[ωB97M-V//r2SCAN+rVV10 with a CCSD(T) cluster correction] amorphous SiO₂ (4.1 F nm⁻²), ligand transfer F* + Zn(CH3)2 → CH3* + ZnF(CH3), which hands CH3 to a top Si atom (originally bonded to 3 O and 1 F), 1.45 nm^2 surface supercell (remark: r2SCAN+rVV10 missed its lab check on barriers; one patch of a glass that a learned potential made; the surface is metastable, as it has a lower form): E(TS) − E(adsorbed state) = 1.56 eV, apparent activation barrier relative to the separated reactants = 1.16 eV, activation energy of the reverse reaction, measured from the adsorbed products = 1.24 eV, overall barrier including desorption (largest rise from any state to a later one) = 1.56 eV
[r²SCAN] a Ge dangling bond (backed by three Ge) near the interface of Al2O3 on Ge(001), 0.6 Å into the Ge from interface 2, the lower (001) face of Ge against Al2O3, total charge 0, reaction: Ge-H → bare Ge + H in a nearby bond (remark: one path at one site in one model; not checked against measurements): ETS − EIS = 1.94 eV, reverse barrier = 0.71 eV, reaction energy ΔEr (EFS − EIS) = 1.23 eV
[HSE06 + transition-state theory with r2SCAN prefactors] amorphous indium tin zinc oxide (In:Sn:Zn = 3:1:2 in atomic ratio) with interstitial hydrogen, sample-averaged value (remark: a learned potential made the glass; the activation energy is too high, to judge by measurements on In-Ga-Zn oxides): log10 of the effective defect diffusivity in cm²/s at 100 °C, Fermi level at the conduction band minimum, including trapping at charge -1 = -16.7, log10 of the effective defect diffusivity in cm²/s at 200 °C, Fermi level at the conduction band minimum, including trapping at charge -1 = -13.6, log10 of the effective defect diffusivity in cm²/s at 300 °C, Fermi level at the conduction band minimum, including trapping at charge -1 = -11.6, log10 of the effective defect diffusivity in cm²/s at 400 °C, Fermi level at the conduction band minimum, including trapping at charge -1 = -10.1
[r2SCAN+rVV10] hydroxylated (1̄11) surface of monoclinic HfO₂ with 2.3 terminal and 2.3 bridging OH groups per nm², N atom (in C4H13N2OSn; bonded to 2 C and Sn) of the adsorbed product of the step O-Sn(NMe2)3* + H2O → O-Sn(NMe2)2(OH)* + HNMe2 (earlier: Sn(NMe2)4 binds at O-H and loses NMe2 as HNMe2), surface concentration Γ = 0.76 nm⁻² (remark: the product may have lower forms): d(N–C) = 1.45 angstrom, d(N–Sn) = 2.04 angstrom, perpendicular height above the outermost heavy atom of the adsorbate-free substrate = 2.8 angstrom
[rev-vdW-DF2] the reaction Rh(cyclo[CH2CH2CHCHCH2CHCHCH])* → Rh* + cyclo[CH2CH2CHCHCH2CHCHCH]* on Rh(100) (remark: DFT didn't follow the whole path): Rh–C distance in the transition state, breaking bond = 2.96 angstrom, imaginary frequency of the transition state (magnitude, rigid slab) = 81 cm-1, total net Bader charge of the adsorbed species in the TS geometry = -0.24 e, change in forward activation energy on including zero-point energy = -0.02 eV
[rev-vdW-DF2] reaction 1/3 Al(CH3)3(g) + CoCl2(g) → Co(s) + 1/3 AlCl3(g) + CH3Cl(g) (remark: this method missed its lab check, putting depositions too far uphill): ΔEel for the reaction = -2.32 eV, reaction free energy at 200 °C with each gas at 1 bar = -2.02 eV, reaction free energy at 300 °C with each gas at 1 bar = -1.96 eV, reaction free energy at 400 °C with each gas at 1 bar = -1.90 eV
[DD-RSH-CAM] CdI2-type HfS₂, point defect Pd_Hf (remark: a lower state may be missing): ZPL for capture of a valence-band hole (initial charge state -1) = 1.21 eV, E_rel (h⁺ capture at q = -1) = 0.66 eV, mean energy of the phonons coupled to hole capture by a centre of charge -1 = 26 meV, lower bound on the electron–phonon coupling strength (Huang–Rhys S) for hole capture at defect charge -1 = 25.3, classical NMP hole-capture barrier (initial charge state -1) = 0.11 eV, Eem (radiative h⁺ capture, initial charge -1) = 0.55 eV
[PBEsol] a single Sn adatom on Si(100)-(2×1), with one Cl on each dimer atom (remark: the same calculation in r2SCAN+rVV10 missed its lab check on metal adatoms; the adatom is metastable, as it's lower once it enters or rearranges the surface): atomic adsorption energy with respect to the isolated atom (negative means binding) = -1.906 eV